Calculated properties

At the HSE06 level, Rb2KAs (P63/mmc) (+0.5% biaxial strain in the (0001) plane) shows a strain component in the direction normal to (0001) of -0.223 %. According to HSE06, Ta2Na2Se3S (#156) (+1% biaxial strain in the (0001) plane) has a strain component in the direction normal to (0001) of -0.571 %. According to r2SCAN, Ga2Mo (#180) (+0.75% biaxial strain in the (0001) plane) has a strain component in the direction normal to (0001) of -0.290 %. According to r2SCAN+D3(BJ), Nb2WS4Se2 (#156) (+1.5% biaxial strain in the (0001) plane) has a strain component in the direction normal to (0001) of -0.463 %. At the HSE06+D3 level, Al3Ga5TeSe7 (#156) (-0.75% biaxial strain in the (0001) plane) shows a strain component in the direction normal to (0001) of 0.330 %. At the r2SCAN level, Cu2ScYO4 (#164) (-1.2% biaxial strain in the (0001) plane) shows a strain component in the direction normal to (0001) of 0.719 %. At the HSE06 level, Bi2S3 (#159) (-0.8% biaxial strain in the (0001) plane) shows a strain component in the direction normal to (0001) of 0.127 %. At the PBEsol level, Co2CrGaO6 (R3) (+1.6% biaxial strain in the (0001) plane) shows a strain component in the direction normal to (0001) of -1.700 %.